When an In atom (bonded to 6 O; to 5 O without the defect; 3.33 Å from the defect) at interstitial H (charge -1; as H on metal; nearest metals Zn at 1.7 Å, Zn at 1.7 Å, Zn at 1.8 Å, In at 2.9 Å and Zn at 3.3 Å) in amorphous In-Ga-Zn-O (In:Ga:Zn = 5:1:6) is calculated with LAK on r2SCAN geometries (remark: such values missed their lab check, which had only other elements; a learned potential made the glass; usually not the lowest form at this charge; includes a lasting rearrangement of the glass), the ¹¹⁵In nuclear quadrupole coupling constant (C_Q) is -351 MHz. When the gas-phase reaction MnCp(CO)2(thf) → MnCp(CO)(thf) + CO (thf: tetrahydrofuran) is calculated with a collision-limit estimate on PBE0-D3(BJ) (remark: not checked against measurements; a ground state's spin is unsure), the common logarithm of an upper bound on the high-pressure-limit rate constant in s⁻¹ at 200 °C is 6.4, the common logarithm of an upper bound on the high-pressure-limit rate constant in s⁻¹ at 300 °C is 8.9 and the common logarithm of an upper bound on the high-pressure-limit rate constant in s⁻¹ at 400 °C is 10.6. We ran scalar-relativistic ωB97M-V on an isolated pair of neutral Al and Cr atoms (lowest electronic state found, head-on collision, by centre-of-mass energy) (remark: not checked against measurements) and found that its minimum approach distance at an energy of 1000 eV is 0.4326 Å and its minimum approach distance at an energy of 3000 eV is 0.2831 Å. When the Al vacancy on Al-terminated D513 Ni2Al3(10-10) (unreconstructed, termination with the lowest surface energy) is calculated with PBEsol (remark: not checked against measurements), the E_f,eff (300 °C, stoichiometric bulk reference) is 0.87 eV.